At the r2SCAN+rVV10 with HSE06 band edges level, MoP(101̄1) on top of BPO₄(100) (remark: this method failed a lab check: a barrier's change between two metals on one substrate) shows an n-type Schottky barrier height of 1.61 eV and a p-type Schottky barrier height of 8.03 eV.
According to r2SCAN+rVV10 with HSE06 band edges, ScSe(100) on top of Sr₂PdO₃(101) (remark: this method failed a lab check: a barrier's change between two metals on one substrate) has an n-type Schottky barrier height of 0.319 eV and a p-type Schottky barrier height of 1.71 eV.
At the r2SCAN+rVV10 with HSE06 band edges level, Ni(001)/V₂O₅(001) shows an n-type Schottky barrier height of 0.604 eV.
According to r2SCAN+rVV10 with HSE06 band edges, Cu(100) on top of ZnSnP₂(100) (remark: this method failed a lab check: a barrier's change between two metals on one substrate) has an n-type Schottky barrier height of 1.08 eV and a p-type Schottky barrier height of 0.636 eV.
At the r2SCAN+rVV10 with HSE06 band edges level, monolayer HfS2 on CoSi2(111) (remark: this method failed a lab check: a barrier's change between two contacts, against spectra) shows an n-type Schottky barrier height of 0.367 eV and a p-type Schottky barrier height of 1.69 eV.
According to r2SCAN+rVV10 with HSE06 band edges, NiS(022̄1) on top of BaTe(100) (remark: this method failed a lab check: a barrier's change between two metals on one substrate) has an n-type Schottky barrier height of 1.26 eV and a p-type Schottky barrier height of 0.783 eV.
According to r2SCAN+rVV10 with HSE06 band edges, Rh(100) on top of Ho₂O₂Se(011̄1) (remark: this method failed a lab check: a barrier's change between two metals on one substrate; 4f levels left out) has an n-type Schottky barrier height of 1.45 eV and a p-type Schottky barrier height of 1.52 eV.
At the r2SCAN+rVV10 with HSE06 band edges level, Bi(011̄5) on top of MgGeO₃(111̄), lattice match 3 (remark: this method failed a lab check: a barrier's change between two metals on one substrate) shows an n-type Schottky barrier height of 2.29 eV and a p-type Schottky barrier height of 2.29 eV.
According to r2SCAN+rVV10 with HSE06 band edges, Ag(111) on top of RbDyO₂(101̄4) (remark: this method failed a lab check: a barrier's change between two metals on one substrate; 4f levels left out) has an n-type Schottky barrier height of 2.66 eV and a p-type Schottky barrier height of 2.37 eV.
According to r2SCAN+rVV10 with HSE06 band edges, NbP(101) on top of Ba₂NF(0001) (remark: this method failed a lab check: a barrier's change between two metals on one substrate) has an n-type Schottky barrier height of 1.08 eV and a p-type Schottky barrier height of 0.763 eV.
According to r2SCAN+rVV10 with HSE06 band edges, YAg(100) on top of BaSrTi₂O₆(110) [perovskite (100)] (remark: this method failed a lab check: a barrier's change between two metals on one substrate) has an n-type Schottky barrier height of 0.0342 eV and a p-type Schottky barrier height of 3.27 eV.
At the r2SCAN with hybrid band edges level, a film of a-Al₀.₅Hf₀.₅O₁.₂₇N₀.₃₂ on GaN (remark: a learned potential made the glass; this method failed a lab check: barrier for electrons) shows a conduction band offset (CBO, Al₀.₅Hf₀.₅O₁.₂₇N₀.₃₂ relative to GaN) of 1.82 eV.
According to r2SCAN+rVV10 with HSE06 band edges, Au(111) on top of Cu₃VS₄(110) (remark: this method failed a lab check: a barrier's change between two metals on one substrate) has an n-type Schottky barrier height of 1.28 eV and a p-type Schottky barrier height of 0.723 eV.
At the r2SCAN+rVV10 with HSE06 band edges level, I-4 Ni3P(101) on C2/c Nb2O5(001) (remark: this method failed a lab check: a barrier's change between two metals on one substrate) shows an n-type Schottky barrier height of 0.327 eV and a p-type Schottky barrier height of 3.78 eV.
According to r2SCAN+rVV10 with HSE06 band edges, Ti(0001) on top of Ba₄As₂O(001) (remark: this method failed a lab check: a barrier's change between two metals on one substrate) has an n-type Schottky barrier height of -0.0583 eV and a p-type Schottky barrier height of 1.19 eV.
At the r2SCAN+rVV10 with HSE06 band edges level, a Pd(100) contact to single-layer MoSSe (S side down) (remark: this method failed a lab check: a barrier's change between two contacts, against spectra) shows an n-type Schottky barrier height of 0.809 eV and a p-type Schottky barrier height of 1.14 eV.